Calculated properties

HSE06 run on monoclinic zirconium dioxide (space group #14), Nb_Zr–v_O pair, charge -2, spin 1/2, on the O site with 4 Zr at a mean 2.21 Å, about C1 symmetry, nucleus: Zr with 6 O at 2.08 to 2.26 Å, 3.2 Å from the atom with the most spin (remark: hardly checked against measurements for such a metal; the isotropic part is numerically unsure by about 3 MHz; the isotropic part lacks core polarization) finished: ⁹¹Zr hyperfine interaction tensor eigenvalue closest to zero = 15.4 MHz, ⁹¹Zr principal hyperfine coupling constant of intermediate magnitude = 18.4 MHz, zirconium-91 principal hyperfine coupling (largest in magnitude) = 22.0 MHz
HSE06 run on ordered Hf0.5Zr0.5O2 (space group #7), Al_Hf–Ga_Hf pair, polar orthorhombic phase, Hf and Zr in alternate (001) planes, charge -1, spin 1/2, about C1 symmetry, nucleus: Zr with 7 O at 2.05 to 2.34 Å, 3.5 Å from the atom with the most spin (remark: this charge is never the stable one; the isotropic part is numerically unsure by about 3 MHz; the isotropic part lacks core polarization) finished: ⁹¹Zr hyperfine interaction tensor eigenvalue closest to zero = 2.35 MHz, ⁹¹Zr principal hyperfine coupling constant of intermediate magnitude = 3.19 MHz, zirconium-91 principal hyperfine coupling (largest in magnitude) = 3.57 MHz